transition-state theory on RPBE with PBEsol's prefactor run on isolated Ru adatom on one Co layer pseudomorphic with Cu(100) (remark: not checked against measurements; the adatom is metastable, as it's lower once it enters or rearranges the surface; the added element's arrangement is assumed; the prefactor is assumed, and may be tenfold off) finished: single-path rate of place exchange between adatom and surface atom at 25 °C = 71000 s⁻¹, single-path rate of place exchange between adatom and surface atom at 100 °C = 2.4e+06 s⁻¹, single-path rate of place exchange between adatom and surface atom at 250 °C = 1.3e+08 s⁻¹, single-path rate of place exchange between adatom and surface atom at 400 °C = 1.2e+09 s⁻¹
transition-state theory on RPBE with r2SCAN+rVV10's prefactor run on a single Cu adatom on Mo(110) with Ga in a quarter of its top layer (remark: not checked against measurements; the added element's arrangement is assumed; the prefactor is assumed, and may be tenfold off) finished: single-path rate of place exchange between adatom and surface atom at 25 °C = 4.6e-05 s⁻¹, single-path rate of place exchange between adatom and surface atom at 100 °C = 0.093 s⁻¹, single-path rate of place exchange between adatom and surface atom at 250 °C = 540 s⁻¹, single-path rate of place exchange between adatom and surface atom at 400 °C = 66000 s⁻¹